## delta-Ni2Al3
DFT-r2SCAN results
net magnetization: 0.00 μB per atom

## Cu2InGaS4 in I-4
r2SCAN+rVV10 results
atomic volume: 19.6 A^3/atom

## orthorhombic ScPdGa in Pnma
DFT-r2SCAN results
net magnetization: 0.00 μB per atom

## Li2VF5 in C2/c
DFT-HSE06 results
net magnetization: 0.00 μB per atom

## MgO in Fm-3m
the RPA on formation and cohesion (on r2SCAN's orbitals) results
RPA cohesive energy: 4.99 eV/atom
ACFDT-RPA formation energy: -3.07 eV/atom
lab value: cohesive energy = 1000 kJ/mol (not a direct heat of vaporisation), formation enthalpy = -601.7 kJ/mol (298.15 K, coarse-grained)

## tetragonal Fe5Ni4 in I4/mmm
DFT-r2SCAN results
net magnetization: 1.89 μB per atom

## Zr3Te4 in Cmmm
DFT-r2SCAN results
compression modulus: 66 GPa

## triclinic Cu7Mn11O24 in P1
r2SCAN+U results
maximum atomic magnetic moment μ_max: 3.46 μB
saturation magnetization: 0.96 T
magnitude of the spin polarization at the Fermi level: 100 %
energy of the lowest non-ferromagnetic order relative to the ferromagnetic state: -13 meV per magnetic atom

## hexagonal Sc3Fe7B2 in P6_3/mmc
DFT-r2SCAN results
net magnetization: 1.06 μB per atom

## α-MnMoO4 in C2/m
r2SCAN+U results
maximum atomic magnetic moment μ_max: 4.16 μB
saturation magnetization: 0.00 T
energy of the lowest non-ferromagnetic order relative to the ferromagnetic state: -4 meV per magnetic atom

## trigonal SrPt2O6 in P-31m
DFT-r2SCAN results
compression modulus: 101 GPa

## monoclinic As2Se2S in C2/m
G0W0 from r2SCAN (with r2SCAN's spin-orbit coupling added) results
calculated direct QP gap (G₀W₀+SOC): 1.30 eV
calculated minimum direct gap minus fundamental gap from G0W0 with spin-orbit coupling: 0.14 eV

## rhombohedral Ba3Bi2O8 in R-3m, (11-20)-oriented surface
r2SCAN+rVV10 results
surface energy γ: 0.69 J/m^2

## trigonal Ca2H3Br in P-3m1
DFT-HSE06 results
calculated band gap: 2.54 eV

## Ba3Ta4O12 in P-6m2, (10-10) surface
DFT-r2SCAN results
remark: may be polar
surface energy γ: 1.15 J/m^2

## orthorhombic GaSbTe in Pnma
HSE06, with r2SCAN's spin-orbit correction results
calculated band-gap energy (Eg) in the PV cell: 0.79 eV

## orthorhombic CdVO3 in Pnma, j: 0.1, double counting: following, bands: pbesol, kelvin: 600
PBEsol+DMFT at 600 K with J = 0.1 eV results
smaller of the magnetic-ion shares of the valence and conduction band edge states in DMFT, taken as 0 when no gap exists or a wide band sets it: 86 %

## trigonal ordered ZnSe0.2S0.8 in P3m1, S vacancy (V_{S})
the study of a defect (r2SCAN+rVV10, against HSE06's band edges) results
defect formation energy at mid-gap under the most favorable growth conditions: 1.99 eV

## TiCoSi in Pnma
DFT-r2SCAN results
maximum atomic magnetic moment μ_max: 0.67 μB
saturation magnetization: 0.25 T
magnitude of the spin polarization at the Fermi level: 16 %
energy of the lowest non-ferromagnetic order relative to the ferromagnetic state: 14 meV per magnetic atom

## Zn2Sn2As3N in C2
DFT-r2SCAN results
atomic volume: 21.7 A^3/atom

## rhombohedral CdGaSbS in R3m
DD-r2SCANH with spin-orbit coupling results
lowest direct band-to-band transition energy minus band gap in DD-r2SCANH: 0.00 eV

## rhombohedral MnPtF6 in R-3
r2SCAN+U results
maximum atomic magnetic moment μ_max: 4.20 μB
saturation magnetization: 0.00 T
energy of the lowest non-ferromagnetic order relative to the ferromagnetic state: -6 meV per magnetic atom

## tetragonal KNa(OH)2 in I4/mcm
DFT-r2SCAN results
volumetric mass density: 2.25 g/cc
signed distance to the hull of all other phases (positive above): 15 meV atom⁻¹
cohesive energy (E_coh): 3.47 eV/atom

## Zr5N4 in I4/m, (001) surface
DFT-r2SCAN results
surface energy γ: 1.55 J/m^2